Relaxed structures from a DFT study of an Al vacancy near the interface of pseudomorphic Al0.25Ga0.75N on GaN(0001)

They can include metastable forms and reference structures, such as a clean host or a free molecule. Learned potentials proposed many of the starting structures, and made any amorphous part.

A periodic cell (Al39Ga280N320, charge -1, net moment 2 μB), relaxed in HSE06:
639
Lattice="12.7344 11.0283 0 -12.7344 11.0283 0 0 0 25.7721" pbc="T T T"
N -0.003 1.841 0.71
N -4.78 4.594 0.714
N -1.593 4.595 0.712
N 1.587 4.596 0.71
N 4.777 4.596 0.711
N -6.369 7.351 0.67
N -3.186 7.355 0.713
N -0.002 7.354 0.668
N 3.182 7.356 0.711
N 6.367 7.354 0.669
N -11.143 10.106 0.712
N -7.962 10.106 0.715
N -4.775 10.108 0.714
N -1.596 10.109 0.714
N 1.592 10.109 0.713
N 4.772 10.109 0.713
N 7.96 10.109 0.713
N 11.139 10.108 0.712
N -9.552 12.867 0.654
N -6.367 12.869 0.715
N -3.185 12.866 0.67
N -0.001 12.868 0.714
N 3.182 12.866 0.67
N 6.365 12.869 0.714
N 9.548 12.867 0.668
N -4.777 15.623 0.714
N -1.591 15.621 0.715
N 1.588 15.621 0.714
N 4.775 15.622 0.714
N -3.184 18.383 0.714
N -0.002 18.379 0.67
N 3.182 18.381 0.714
Ga -3.185 3.671 1.334
Ga -0.001 3.677 1.343
Ga 3.182 3.67 1.325
Ga -4.781 6.436 1.335
Ga -1.588 6.436 1.333
Ga 1.586 6.436 1.331
Ga 4.778 6.437 1.333
Ga -9.554 9.19 1.347
Ga -6.369 9.184 1.336
Ga -3.185 9.19 1.349
Ga -0.002 9.185 1.335
Ga 3.182 9.19 1.347
Ga 6.366 9.186 1.335
Ga 9.55 9.191 1.347
Ga -4.772 11.95 1.336
Ga -1.598 11.95 1.336
Ga 1.595 11.95 1.336
Ga 4.769 11.95 1.336
Ga -11.138 11.951 1.325
Ga -7.968 11.952 1.329
Ga 7.963 11.951 1.335
Ga 11.137 11.95 1.332
Ga -6.369 14.706 1.347
Ga -3.185 14.699 1.336
Ga -0.002 14.704 1.35
Ga 3.182 14.698 1.336
Ga 6.366 14.704 1.349
Ga -4.781 17.466 1.335
Ga -1.589 17.464 1.335
Ga 1.585 17.463 1.336
Ga 4.778 17.463 1.336
Ga -0.002 20.213 1.333
N -3.185 3.674 3.292
N -0.001 3.677 3.298
N 3.182 3.674 3.287
N -4.779 6.434 3.294
N -1.592 6.435 3.292
N 1.588 6.435 3.291
N 4.776 6.435 3.292
N -9.552 9.19 3.3
N -6.368 9.188 3.294
N -3.185 9.19 3.302
N -0.002 9.189 3.293
N 3.182 9.191 3.301
N 6.366 9.189 3.293
N 9.549 9.191 3.301
N -11.142 11.949 3.287
N -7.963 11.949 3.289
N -4.775 11.948 3.294
N -1.595 11.948 3.294
N 1.592 11.949 3.294
N 4.772 11.949 3.294
N 7.959 11.949 3.293
N 11.139 11.948 3.291
N -6.368 14.705 3.3
N -3.185 14.702 3.294
N -0.001 14.704 3.303
N 3.182 14.702 3.294
N 6.366 14.704 3.302
N -4.779 17.463 3.293
N -1.591 17.462 3.294
N 1.588 17.462 3.294
N 4.776 17.462 3.294
N -0.002 20.216 3.292
Ga -0.001 1.837 3.925
Ga -4.775 4.596 3.93
Ga -1.593 4.596 3.928
Ga 1.592 4.595 3.925
Ga 4.772 4.596 3.926
Ga -6.369 7.352 3.933
Ga -3.185 7.351 3.93
Ga -0.001 7.352 3.932
Ga 3.182 7.351 3.928
Ga 6.365 7.353 3.932
Ga -11.145 10.111 3.926
Ga -7.96 10.111 3.927
Ga -4.778 10.11 3.93
Ga -1.592 10.11 3.93
Ga 1.589 10.11 3.93
Ga 4.775 10.11 3.93
Ga 7.957 10.11 3.929
Ga 11.142 10.11 3.928
Ga -9.553 12.867 3.928
Ga -6.37 12.866 3.927
Ga -3.185 12.866 3.934
Ga -0.001 12.865 3.931
Ga 3.182 12.866 3.934
Ga 6.366 12.865 3.93
Ga 9.55 12.866 3.932
Ga -4.776 15.624 3.929
Ga -1.594 15.624 3.93
Ga 1.591 15.624 3.931
Ga 4.773 15.624 3.931
Ga -3.185 18.38 3.929
Ga -0.002 18.381 3.932
Ga 3.182 18.38 3.93
N -0.001 1.838 5.882
N -4.776 4.595 5.886
N -1.593 4.596 5.884
N 1.591 4.596 5.882
N 4.774 4.596 5.883
N -6.368 7.352 5.888
N -3.185 7.352 5.886
N -0.001 7.352 5.887
N 3.182 7.352 5.885
N 6.366 7.353 5.887
N -11.144 10.11 5.883
N -7.96 10.11 5.884
N -4.777 10.109 5.887
N -1.593 10.109 5.887
N 1.59 10.109 5.886
N 4.774 10.11 5.886
N 7.957 10.11 5.886
N 11.142 10.11 5.885
N -9.552 12.867 5.883
N -6.369 12.866 5.884
N -3.185 12.866 5.888
N -0.001 12.866 5.887
N 3.182 12.866 5.889
N 6.366 12.866 5.887
N 9.549 12.866 5.887
N -4.776 15.624 5.886
N -1.593 15.624 5.887
N 1.591 15.623 5.887
N 4.774 15.623 5.887
N -3.185 18.38 5.886
N -0.001 18.38 5.887
N 3.182 18.38 5.886
Ga -3.184 3.676 6.523
Ga -0.001 3.676 6.52
Ga 3.182 3.677 6.52
Ga -4.776 6.433 6.524
Ga -1.593 6.433 6.523
Ga 1.591 6.433 6.521
Ga 4.774 6.433 6.522
Ga -9.552 9.191 6.521
Ga -6.369 9.191 6.523
Ga -3.185 9.19 6.523
Ga -0.001 9.19 6.524
Ga 3.182 9.19 6.523
Ga 6.366 9.191 6.523
Ga 9.55 9.191 6.523
Ga -11.144 11.948 6.52
Ga -7.961 11.948 6.521
Ga -4.778 11.947 6.523
Ga -1.593 11.947 6.524
Ga 1.59 11.947 6.524
Ga 4.775 11.947 6.524
Ga 7.958 11.947 6.523
Ga 11.142 11.947 6.521
Ga -6.369 14.705 6.521
Ga -3.185 14.705 6.523
Ga -0.001 14.704 6.524
Ga 3.182 14.705 6.524
Ga 6.366 14.704 6.524
Ga -4.776 17.462 6.523
Ga -1.593 17.462 6.523
Ga 1.591 17.461 6.523
Ga 4.774 17.461 6.523
Ga -0.001 20.22 6.522
N -3.185 3.676 8.477
N -0.001 3.676 8.476
N 3.182 3.677 8.474
N -4.776 6.433 8.478
N -1.593 6.433 8.477
N 1.591 6.433 8.475
N 4.774 6.433 8.476
N -9.552 9.19 8.478
N -6.369 9.19 8.477
N -3.185 9.19 8.48
N -0.001 9.19 8.478
N 3.183 9.19 8.48
N 6.366 9.191 8.478
N 9.55 9.191 8.479
N -11.144 11.947 8.474
N -7.96 11.947 8.475
N -4.777 11.947 8.477
N -1.593 11.947 8.479
N 1.591 11.947 8.479
N 4.775 11.947 8.479
N 7.958 11.947 8.478
N 11.142 11.947 8.475
N -6.368 14.704 8.478
N -3.184 14.705 8.478
N -0.001 14.704 8.481
N 3.183 14.704 8.479
N 6.366 14.704 8.481
N -4.776 17.462 8.477
N -1.593 17.461 8.478
N 1.591 17.461 8.477
N 4.774 17.461 8.478
N -0.001 20.219 8.476
Ga -0.001 1.837 9.115
Ga -4.775 4.595 9.117
Ga -1.593 4.595 9.116
Ga 1.592 4.595 9.115
Ga 4.772 4.596 9.115
Ga -6.368 7.352 9.114
Ga -3.184 7.35 9.117
Ga -0.001 7.351 9.114
Ga 3.182 7.35 9.116
Ga 6.366 7.352 9.114
Ga -11.145 10.111 9.115
Ga -7.96 10.111 9.116
Ga -4.778 10.11 9.116
Ga -1.592 10.109 9.117
Ga 1.59 10.109 9.118
Ga 4.775 10.109 9.118
Ga 7.957 10.11 9.117
Ga 11.143 10.111 9.116
Ga -9.552 12.867 9.112
Ga -6.369 12.865 9.116
Ga -3.185 12.866 9.114
Ga -0.001 12.865 9.118
Ga 3.183 12.866 9.115
Ga 6.367 12.865 9.117
Ga 9.551 12.866 9.114
Ga -4.776 15.625 9.116
Ga -1.594 15.624 9.117
Ga 1.592 15.624 9.117
Ga 4.773 15.624 9.117
Ga -3.185 18.38 9.117
Ga -0.001 18.381 9.114
Ga 3.182 18.379 9.116
N -0.001 1.835 11.067
N -4.774 4.596 11.072
N -1.595 4.597 11.069
N 1.593 4.597 11.067
N 4.771 4.597 11.068
N -3.184 7.349 11.072
N 3.182 7.349 11.07
N -6.368 7.351 11.066
N -0.001 7.352 11.066
N 6.366 7.352 11.066
N -11.146 10.111 11.068
N -7.958 10.111 11.07
N -4.778 10.11 11.071
N -1.591 10.11 11.073
N 1.589 10.11 11.073
N 4.777 10.11 11.073
N 7.956 10.111 11.072
N 11.144 10.111 11.069
N -9.552 12.867 11.062
N -6.369 12.863 11.07
N -3.184 12.866 11.066
N -0.001 12.863 11.073
N 3.183 12.866 11.068
N 6.366 12.863 11.073
N 9.55 12.866 11.065
N -4.773 15.626 11.07
N -1.595 15.625 11.072
N 1.593 15.624 11.072
N 4.772 15.624 11.073
N -3.184 18.378 11.072
N -0.001 18.381 11.066
N 3.183 18.376 11.07
Ga -3.183 3.673 11.713
Ga 0 3.676 11.701
Ga 3.182 3.674 11.714
Ga -4.778 6.434 11.713
Ga -1.59 6.433 11.714
Ga 1.59 6.432 11.714
Ga 4.776 6.434 11.714
Ga -9.554 9.191 11.698
Ga -6.369 9.188 11.711
Ga -3.185 9.19 11.702
Ga -0.001 9.186 11.714
Ga 3.183 9.188 11.703
Ga 6.367 9.187 11.714
Ga 9.552 9.192 11.703
Ga -11.141 11.95 11.714
Ga -4.775 11.948 11.711
Ga -1.595 11.948 11.713
Ga 1.593 11.947 11.713
Ga 4.773 11.947 11.714
Ga 7.962 11.948 11.714
Ga 11.142 11.949 11.714
Ga -7.965 11.95 11.714
Ga -6.369 14.706 11.698
Ga -3.186 14.703 11.713
Ga -0.001 14.704 11.701
Ga 3.183 14.702 11.713
Ga 6.367 14.704 11.702
Ga -4.778 17.463 11.713
Ga -1.591 17.464 11.713
Ga 1.588 17.463 11.712
Ga 4.776 17.463 11.712
Ga -0.001 20.218 11.713
N -0.001 3.677 13.64
N -9.553 9.187 13.64
N -3.186 9.19 13.649
N 3.183 9.189 13.649
N 9.552 9.192 13.648
N -6.366 14.707 13.64
N -0.001 14.703 13.648
N 6.366 14.704 13.648
N -3.184 3.641 13.671
N 3.183 3.642 13.665
N -4.806 6.449 13.672
N -1.563 6.45 13.671
N 1.561 6.451 13.669
N 4.805 6.452 13.668
N -6.367 9.154 13.669
N -0.002 9.155 13.672
N 6.367 9.156 13.671
N -11.113 11.965 13.665
N -7.992 11.966 13.672
N -4.745 11.964 13.669
N -1.623 11.964 13.672
N 1.621 11.963 13.672
N 4.745 11.964 13.672
N 7.989 11.965 13.671
N 11.112 11.964 13.668
N -3.184 14.67 13.671
N 3.183 14.668 13.672
N -4.805 17.48 13.67
N -1.562 17.478 13.671
N 1.56 17.477 13.67
N 4.804 17.478 13.671
N -0.001 20.183 13.668
Ga 0.003 1.841 14.299
Ga -4.776 4.592 14.291
Ga -1.586 4.592 14.293
Ga 1.59 4.591 14.299
Ga 4.773 4.593 14.297
Al 0.001 7.349 14.279
Ga 3.183 7.349 14.296
Al -6.368 7.351 14.276
Ga -3.183 7.353 14.292
Al 6.365 7.351 14.278
Ga -11.142 10.112 14.297
Ga -7.965 10.105 14.283
Ga -4.777 10.109 14.291
Ga -1.595 10.107 14.291
Ga 1.593 10.105 14.292
Ga 4.773 10.106 14.292
Ga 7.962 10.109 14.292
Ga 11.144 10.111 14.296
Al -9.559 12.871 14.288
Ga -6.368 12.873 14.283
Al -3.185 12.867 14.275
Ga -0.001 12.867 14.29
Al 3.183 12.865 14.276
Ga 6.368 12.867 14.291
Al 9.554 12.866 14.279
Ga -4.78 15.624 14.29
Ga -1.592 15.623 14.29
Ga 1.589 15.622 14.29
Ga 4.777 15.622 14.29
Ga -3.184 18.384 14.292
Al -0.001 18.383 14.277
Ga 3.181 18.384 14.29
N -0.003 1.88 16.236
N -4.808 4.577 16.246
N -1.566 4.58 16.246
N 1.554 4.578 16.236
N 4.816 4.58 16.234
N -6.369 7.349 16.17
N -3.187 7.388 16.246
N -0.002 7.354 16.17
N 3.183 7.385 16.248
N 6.369 7.356 16.169
N -11.109 10.082 16.234
N -7.994 10.084 16.233
N -4.75 10.093 16.247
N -1.625 10.092 16.246
N 1.621 10.091 16.246
N 4.744 10.091 16.246
N 7.991 10.094 16.246
N 11.115 10.094 16.247
N -9.557 12.87 16.175
N -6.363 12.908 16.233
N -3.184 12.867 16.169
N -0.001 12.899 16.245
N 3.182 12.864 16.17
N 6.365 12.9 16.246
N 9.55 12.867 16.17
N -4.801 15.61 16.245
N -1.561 15.604 16.245
N 1.56 15.602 16.245
N 4.804 15.603 16.246
N -3.181 18.418 16.246
N -0.001 18.377 16.168
N 3.183 18.408 16.245
Ga -4.784 6.436 16.849
Al -9.559 9.189 16.843
Ga -6.375 9.182 16.848
Al -3.188 9.191 16.846
Al 3.183 9.185 16.848
Al 9.556 9.195 16.848
Ga 1.598 11.948 16.85
Ga -7.987 11.963 16.806
Ga -4.774 11.956 16.848
Ga -1.601 11.951 16.849
Al -6.371 14.712 16.843
Ga -3.185 14.697 16.85
Al -0.001 14.702 16.845
Ga 3.182 14.694 16.849
Al 6.367 14.703 16.846
Ga -4.783 17.47 16.85
Ga 1.58 17.464 16.849
Ga 4.78 17.463 16.85
Ga -3.181 3.666 16.852
Al 0.005 3.674 16.851
Ga 3.184 3.665 16.92
Ga -1.583 6.436 16.852
Ga 1.585 6.425 16.863
Ga 4.783 6.429 16.861
Ga -0.002 9.178 16.851
Ga 6.369 9.182 16.852
Ga 4.768 11.949 16.85
Ga -11.132 11.953 16.92
Ga 7.97 11.954 16.851
Ga 11.147 11.958 16.863
Ga -1.584 17.466 16.85
Ga 0.008 20.215 16.86
N -0.007 3.681 18.741
N -9.56 9.168 18.738
N -3.188 9.192 18.739
N 3.182 9.197 18.739
N 9.549 9.192 18.74
N -7.724 11.81 18.716
N -6.354 14.722 18.738
N -0.001 14.699 18.738
N 6.364 14.704 18.739
N -3.189 3.643 18.809
N 3.201 3.821 18.784
N -4.809 6.446 18.807
N -1.567 6.457 18.809
N 1.538 6.485 18.812
N 4.834 6.498 18.809
N -6.36 9.13 18.807
N -0.01 9.164 18.808
N 6.375 9.171 18.808
N -11.257 11.86 18.784
N -4.723 11.967 18.807
N -1.621 11.968 18.806
N 1.623 11.966 18.807
N 4.739 11.967 18.807
N 7.98 11.973 18.808
N 11.074 11.969 18.812
N -3.183 14.667 18.808
N 3.182 14.662 18.807
N -4.801 17.49 18.808
N -1.566 17.464 18.808
N 1.555 17.465 18.807
N 4.805 17.472 18.808
N -0.024 20.135 18.809
Ga 0.028 1.832 19.396
Ga -4.781 4.588 19.41
Ga -1.577 4.588 19.408
Ga 1.611 4.577 19.396
Ga 4.764 4.607 19.4
Al -6.367 7.336 19.409
Ga -3.187 7.359 19.409
Al -0.007 7.361 19.409
Ga 3.182 7.352 19.399
Al 6.377 7.372 19.41
Ga -7.985 10.041 19.426
Ga -11.157 10.114 19.401
Ga -4.774 10.106 19.408
Ga -1.604 10.109 19.41
Ga 1.597 10.103 19.409
Ga 4.768 10.105 19.409
Ga 7.972 10.115 19.41
Ga 11.145 10.113 19.4
Ga -6.323 12.921 19.426
Al -3.173 12.87 19.409
Ga 0.002 12.871 19.41
Al 3.182 12.863 19.409
Ga 6.362 12.874 19.41
Al 9.543 12.87 19.41
Ga -4.779 15.634 19.41
Ga -1.587 15.614 19.411
Ga 1.583 15.612 19.411
Ga 4.78 15.615 19.41
Ga -3.178 18.394 19.409
Al -0.009 18.363 19.411
Ga 3.173 18.377 19.41
N -6.37 7.345 21.301
N -0.01 7.362 21.303
N 6.376 7.364 21.304
N -3.18 12.868 21.301
N 3.181 12.865 21.301
N 9.54 12.871 21.303
N -0.004 18.366 21.304
N -0.018 1.88 21.374
N -4.812 4.576 21.371
N -1.565 4.58 21.372
N 1.547 4.591 21.373
N 4.822 4.596 21.376
N -3.189 7.391 21.371
N 3.182 7.394 21.368
N -11.119 10.068 21.376
N -7.993 10.075 21.375
N -4.747 10.091 21.37
N -1.629 10.094 21.371
N 1.621 10.092 21.37
N 4.742 10.093 21.37
N 7.992 10.096 21.372
N 11.109 10.09 21.369
N -6.356 12.911 21.375
N 0 12.902 21.371
N 6.362 12.904 21.371
N -4.804 15.609 21.372
N -1.56 15.6 21.372
N 1.558 15.599 21.371
N 4.805 15.602 21.371
N -3.181 18.419 21.371
N 3.181 18.411 21.372
N -9.549 12.865 21.578
Ga 3.183 3.726 21.944
Ga -11.185 11.923 21.944
Ga -3.184 3.669 21.971
Al 0 3.677 21.967
Ga -4.784 6.434 21.972
Ga -1.587 6.438 21.97
Ga 1.578 6.445 21.962
Ga 4.787 6.451 21.966
Al -9.563 9.184 21.977
Ga -6.364 9.17 21.974
Al -3.186 9.19 21.972
Ga -0.004 9.185 21.971
Al 3.182 9.19 21.969
Ga 6.369 9.189 21.972
Al 9.552 9.193 21.97
Ga -7.921 11.925 21.971
Ga -4.759 11.951 21.974
Ga -1.599 11.952 21.973
Ga 1.598 11.95 21.972
Ga 4.766 11.951 21.972
Ga 7.963 11.955 21.973
Ga 11.128 11.954 21.963
Al -6.369 14.717 21.977
Ga -3.185 14.697 21.973
Al -0.001 14.702 21.974
Ga 3.182 14.693 21.973
Al 6.365 14.703 21.974
Ga -4.781 17.471 21.972
Ga -1.588 17.461 21.973
Ga 1.581 17.46 21.973
Ga 4.779 17.462 21.972
Ga -0.008 20.199 21.967
N -3.187 3.638 23.931
N 3.184 3.65 23.928
N -0.004 3.678 23.868
N -4.811 6.452 23.931
N -1.561 6.455 23.931
N 1.554 6.46 23.928
N 4.81 6.46 23.93
N -6.367 9.147 23.931
N -9.552 9.186 23.872
N -3.186 9.191 23.868
N -0.003 9.154 23.931
N 3.182 9.194 23.866
N 6.366 9.155 23.932
N 9.548 9.19 23.867
N -11.12 11.96 23.928
N -7.982 11.959 23.936
N -4.739 11.967 23.931
N -1.627 11.968 23.932
N 1.625 11.968 23.931
N 4.739 11.968 23.931
N 7.989 11.969 23.932
N 11.102 11.966 23.929
N -6.366 14.706 23.872
N -3.185 14.664 23.932
N -0.001 14.703 23.869
N 3.182 14.664 23.931
N 6.365 14.704 23.869
N -4.81 17.483 23.932
N -1.561 17.478 23.933
N 1.556 17.478 23.933
N 4.808 17.479 23.932
N -0.006 20.173 23.931
Ga -0.005 1.844 24.523
Ga -4.781 4.592 24.531
Ga -1.589 4.593 24.528
Ga 1.584 4.597 24.523
Ga 4.778 4.599 24.526
Al -6.368 7.349 24.541
Ga -3.185 7.357 24.53
Al -0.002 7.354 24.538
Ga 3.181 7.359 24.526
Al 6.366 7.356 24.539
Ga -11.144 10.104 24.526
Ga -7.965 10.1 24.534
Ga -4.772 10.106 24.531
Ga -1.598 10.107 24.531
Ga 1.595 10.107 24.53
Ga 4.769 10.108 24.53
Ga 7.963 10.109 24.53
Ga 11.136 10.108 24.527
Al -9.555 12.869 24.515
Ga -6.363 12.875 24.534
Al -3.183 12.867 24.542
Ga -0.001 12.871 24.532
Al 3.182 12.866 24.541
Ga 6.365 12.871 24.531
Al 9.549 12.867 24.538
Ga -4.78 15.624 24.532
Ga -1.589 15.62 24.532
Ga 1.586 15.619 24.532
Ga 4.778 15.62 24.532
Ga -3.185 18.387 24.53
Al -0.003 18.378 24.54
Ga 3.181 18.383 24.532
